Computed values

crystal & case & method & remark & result \\
\hline
gaseous WO2Cl2 & name: dichlorodioxotungsten & binary-encounter-Bethe (BEB) theory on G0W0 levels//ωB97X-D3(BJ) & not checked against measurements & maximum total EI cross section 13.3 Å²; peak position of the electron-impact ionization cross section 82 eV \\
SiI₃_ads → SiI₂_ads + I_ads on silicon-terminated Mo₅Si₃(110) & - & rev-vdW-DF2 & this method missed its lab check; the barrier may be too low, as DFT didn't follow the whole path; the saddle is mainly another motion than the bond's breaking & activation energy from the adsorbed reactant 0.04 eV \\
ferroelectric Pca2_1 HfO₂(111) film sandwiched between Ru(0001) electrodes under short-circuit conditions & 6 cation planes thick, hcp Ru strained to fit the film, abrupt single-domain model, polarization counted from cubic fluorite, with 1/2 F added for each outermost cation at its top interface & PBEsol on r2SCAN+rVV10 geometries & not checked against measurements; such voltages were far off in lab checks, mostly with the wrong sign & internal bias voltage at zero displacement field (top minus bottom electron barrier height) 0.16 V \\
gas-phase proton-transfer reaction TiHBr₃ + H₂ → TiH₂Br₂ + HBr & - & collision-limit rate theory on ωB97M-V//ωB97X-D3(BJ) & this method missed its lab check on rates; no saddle was found, and the real rate may be far lower & upper bound on log10(k∞/cm³ molecule⁻¹ s⁻¹) at 100 °C -32.3; upper bound on log10(k∞/cm³ molecule⁻¹ s⁻¹) at 200 °C -27.0; upper bound on log10(k∞/cm³ molecule⁻¹ s⁻¹) at 300 °C -23.6; upper bound on log10(k∞/cm³ molecule⁻¹ s⁻¹) at 400 °C -21.2 \\